## RbLiN2O6 [R-3, No. 148]
derived from DFT (r2SCAN) results
r²SCAN bandgap before the G₀W₀ correction: 3.17 eV

## VAg2Cs4PS8 [P1, No. 1], start: r²SCAN
derived from DFT (r2SCAN) results
r²SCAN bandgap before the G₀W₀ correction: 1.36 eV

## K10MgSc8GeS20 [P2]
derived from DFT (r2SCAN) results
r²SCAN bandgap before the G₀W₀ correction: 1.33 eV